Computed values

Q: What does PBEsol give for copper niobium sulfide (P-43m, cubic) (same cell size and shape as Cu3VS4)?
A: The hole mass (harmonic mean over directions) is 0.710 m_e.

Q: What does PBEsol+DMFT give for CuSr2F8 (C2/m, monoclinic)?
A: The largest lasting moment of a d shell in the paramagnet is 0.866 μB, the largest instantaneous moment of a d shell is 1.278 μB and the mass enhancement of the quasiparticles is 2.728.

Q: What does MACE-MPA-0 (machine-learned potential) give for AlRuIn2O6 (R-3, rhombohedral)?
A: The bulk modulus is 150 GPa.

Task: estimate the PET-OMat-S (machine-learned potential) result for NaGeP (R3m, rhombohedral).
Answer: elastic constant C44 14.60 GPa, Poisson's ratio (Hill average) 0.232, longitudinal speed of sound in a polycrystal 4.735 km/s, transverse speed of sound in a polycrystal 2.796 km/s and elastic Debye temperature 328.0 K

Task: estimate the r2SCAN result for Ti7Ru (I4/mmm).
Answer: density of states within about 0.2 eV of the Fermi level 1.576 states/eV per atom

Q: What does HSE06 give for Sr2ZrO2Te2 (I4/mmm)?
A: The calculated band gap is 1.73 eV.

Task: estimate the PET-OMAD-S (machine-learned potential) result for ScLa5As6 (C2/m, monoclinic).
Answer: volume 27.5 Å³ per atom

Task: estimate the LDA result for potassium hexabromotitanate (I4/m, tetragonal).
Answer: hole mass (harmonic mean over directions) 0.692 m_e